Calculated properties

| Compound | Symmetry | System | Theory | Remark | Result |
|---|---|---|---|---|---|
| MgGa2GeN4 | I-42m | (100) surface, 4.6 Å film | r2SCAN+SOC | doubtful: it includes the strain energy of another functional's geometry | surface energy per unit area 3.23 J/m2 |
| MnGe₂ (manganese germanide) | I4/mcm, No. 140 | - | GGA-PBEsol | - | net spin moment 0.45 μB per atom |